At the DFT-r2SCAN level, a Fe2Ir(021) slab (Cmcm) shows a workfunction of 3.96 eV.